DFT results

Compound; Space group; System; Functional; Remark; Result
Fe2ZrGa2; I4/mmm; -; LDA; -; "average DOS within approximately ±0.2 eV of the Fermi level 0.664 states/eV per atom; degree of spin polarisation around EF 9.89 %; maximum spin magnetic moment on a single atom 2.233 μ_B"
intermetallic TaW₈; I4/mmm, No. 139; -; EAM (force field); -; "polycrystalline shear modulus in the Voigt-Reuss-Hill approximation 145.1 GPa; VRH Young's modulus 373.6 GPa; c11 474.9 GPa; c12 203.5 GPa; c13 201.4 GPa; c33 476.7 GPa"
Nb₆C₅As; P3̄1m, No. 162; -; PBEsol; -; E_form -0.37 eV atom⁻¹
InAlB₂P₄; P3m1, No. 156; (0001)-plane biaxial strain: -1.5%; HSE06; doubtful; calculated Eg 0.26 eV